[r2SCAN+rVV10] a 3-atom Al cluster on bare NiSi(010), in the setting Pnma, whose b is the shortest axis, lowest form found, including any reaction with the surface (remark: may include a change of the surface itself; it reacts with the surface, and a lower structure may well be missing; the thin slab distorts; the surface is metastable, as it has a lower form): closest Al···Al contact within the cluster = 3.12 Å, d_min(Ni_surf) = 2.34 Å, total Bader charge of the cluster = 4.47 e, Σm_Hirshfeld over the cluster atoms (spin only) = 0.0 μB, E_adh (vs. isolated cluster at its as-adsorbed geometry, positive if bound) = 10.29 eV
[r2SCAN+rVV10] cluster of 6 Al atoms on TiN(111) where the next N layer is replaced in full by O, lowest flat-lying form (remark: an idealized termination; the flat form isn't level): closest Al···Al contact within the cluster = 2.46 Å, d_min(O_surf) = 1.82 Å, Σm_Hirshfeld over the cluster atoms (spin only) = 0.0 μB, E_adh (vs. isolated cluster at its as-adsorbed geometry, positive if bound) = 12.05 eV
[r2SCAN+rVV10] a 5-atom Al cluster on Si(111), with one H on each top Si atom, lowest heaped or upright form (remark: the heaped form may be barely stable, or a saddle): closest Al···Al contact within the cluster = 2.50 Å, d_min(H_surf) = 2.01 Å, Σm_Hirshfeld over the cluster atoms (spin only) = 0.8 μB, E_adh (vs. isolated cluster at its as-adsorbed geometry, positive if bound) = 0.80 eV
[r2SCAN+rVV10] Ru(0001)-supported Al6 cluster, lowest heaped or upright form: closest Al···Al contact within the cluster = 2.44 Å, d_min(Ru_surf) = 2.45 Å, Σm_Hirshfeld over the cluster atoms (spin only) = 0.0 μB, E_adh (vs. isolated cluster at its as-adsorbed geometry, positive if bound) = 13.94 eV